Simulation summary

MgGeAs2 (I-42d, no. 122) was studied in DFT (LDA), where its formation energy equals -0.24 eV per atom.
AlInGaAs3 (P1, no. 1) was studied in WC (remark: doubtful: it includes the strain energy of another functional's geometry), where its formation energy equals -0.31 eV per atom.
Within MACE-MPA-0 (machine-learned potential), HfWN2 (P-6, no. 174) is found to have a formation energy of -0.79 eV per atom.
Within PET-OMat-S (machine-learned potential), Ga6AsSb5 (Cm) is found to have a formation energy of -0.16 eV per atom.
Within DFT (LDA), Fe3Pt4Ni5 (Pmmm) (remark: doubtful: it includes the strain energy of another functional's geometry) is found to have a formation energy of -0.11 eV per atom.
ordered AlP0.5As0.5 (P3m1, no. 156) was studied in PET-MAD-S 1.6 (machine-learned potential), where its formation energy equals -0.66 eV per atom.
Within PET-MAD-S 1.6+D3(BJ) (machine-learned potential), ZnIn2Se4 (Aem2, no. 39) is found to have a formation energy of -0.74 eV per atom.
Within PET-OMAD-S (machine-learned potential), Ga2Al5 (R-3m) is found to have a formation energy of 0.01 eV per atom.
Within r2SCAN+D3(BJ), Ga3P2As (Cmc21) (remark: doubtful: it includes the strain energy of another functional's geometry) is found to have a formation energy of -0.48 eV per atom.
Within SevenNet-l3i5 (machine-learned potential), a sheet of BiP2V3C6 is found to have a formation energy of 0.54 eV per atom.
Within MACE-MPA-0+D3(BJ) (machine-learned potential), Te3SeO12 (P-1, no. 2) is found to have a formation energy of -0.87 eV per atom.
Cu3Au-type TiPt3 was studied in PET-OMat-S (machine-learned potential), where its formation energy equals -0.86 eV per atom.
Within DFT-PBE, half-Heusler ScAuSn (remark: doubtful: it includes the strain energy of another functional's geometry) is found to have a formation energy of -0.76 eV per atom.
Within LAK, ordered Mg0.25Zn0.75S0.5Se0.5 (Fmm2, no. 42) (remark: doubtful: it includes the strain energy of another functional's geometry) is found to have a formation energy of -1.12 eV per atom.
Within DFT-PBE, MgMoO4 (Cmcm, no. 63) (remark: doubtful: it includes the strain energy of another functional's geometry) is found to have a formation energy of -2.24 eV per atom. In experiments on MgMoO4 (C2/m), the formation enthalpy is -329.9 kcal/mol (298 K).
Within PET-OMAD-S (machine-learned potential), Li3Ga2 (R-3m, no. 166) is found to have a formation energy of -0.34 eV per atom.
Au5Bi (R32, no. 155) was studied in DFT-PBEsol (remark: doubtful: it includes the strain energy of another functional's geometry), where its formation energy equals 0.05 eV per atom.
Within MACE-MPA-0+D3(BJ) (machine-learned potential), ordered HgAl0.5In1.5Te4 (C2, no. 5) is found to have a formation energy of -0.26 eV per atom.
A two-dimensional structure of Ga6Te3Se2S was studied in DFT-PBE, where its formation energy equals -0.45 eV per atom.
Within DFT (LDA), BaCuP (P63/mmc) is found to have a formation energy of -0.79 eV per atom.
Within DFT-PBE, Zn3O2S (Imm2, no. 44) is found to have a formation energy of -1.16 eV per atom.
Within DFT-PBEsol, a two-dimensional structure of ordered BiSbSe0.5S0.5Te2 is found to have a formation energy of -0.21 eV per atom.
Within PBE+D3(BJ), a sheet of HfVS4 (P2/c) (1 layer) is found to have a formation energy of -1.16 eV per atom.
Within PBEsol+D3, ordered Ge0.75Si0.25O2 (C2/m, no. 12) is found to have a formation energy of -1.99 eV per atom.
Within DFT-PBE, NaIn3 (Fm-3m) is found to have a formation energy of -0.08 eV per atom.
CsTlI2Br (P4/mmm, no. 123) was studied in DFT-PBE, where its formation energy equals -1.07 eV per atom.
Si2N2O (Cmc21) was studied in PW91 (remark: doubtful: it includes the strain energy of another functional's geometry), where its formation energy equals -1.67 eV per atom. When it is measured, the formation enthalpy is -925 kJ/mol (sinoite, 298.15 K).
K5Sr2Sb3 (I4/mmm, no. 139) was studied in DFT-r2SCAN, where its formation energy equals -0.79 eV per atom.
Within DFT (LDA), Bi4Se3SCl4 (Pm, no. 6) (remark: doubtful: it includes the strain energy of another functional's geometry) is found to have a formation energy of -0.74 eV per atom.
In2GaBAlSb5 (C2, no. 5) was studied in PET-OMat-S (machine-learned potential), where its formation energy equals 0.06 eV per atom.
ordered Cd0.5Zn0.5Se (Cm, no. 8) was studied in DFT-PBEsol, where its formation energy equals -0.60 eV per atom.
W2MoSi3Ge3 (C2, no. 5) was studied in DFT (LDA), where its formation energy equals -0.20 eV per atom.